First-principles data

Compound	Space group	System	Theory	Remark	Result
InGaAl6P8	Cm	-	optPBE-vdW	-	calculated E_g 1.65 eV
ZrPtSSe3	Cm	-	rev-vdW-DF2	-	harmonic average of the effective mass of holes over crystal directions 0.769 m₀; median optical transition energy 2.485 eV
wurtzite-stannite Cu2ZnSnS4	-	at 8 gigapascals	hybrid DFT (HSE06)	-	calculated E_g 1.64 eV
HfTiCl6	Fm-3m	-	WC	doubtful: it includes the strain energy of another functional's geometry	heat of formation -1.62 eV/atom
NaLi2AcP2	P-3m1	uniaxial strain ε = -0.8% along [0001]	HSE12	-	calculated E_g^dir 2.106 eV; median optical transition energy 5.041 eV
C14H24Si2	C2/m	-	r2SCAN+D3(BJ)	doubtful	harmonic average of the effective mass of holes over crystal directions 2.812 m₀
In2BiAs	P-4m2	-	hybrid DFT (HSE06)	-	calculated E_g 0.00 eV
Au2InSn	Pmmn	orthorhombic Pmmn starting cell	DFT-PBEsol	-	unit cell dimension a 4.244 Å; lattice constant b 5.596 Å; c lattice constant 7.432 Å; volumetric mass density 11.80 g/cm^3; mean nearest-neighbor separation 2.805 Å; shortest Au–X distance (X any atom) 2.783 Å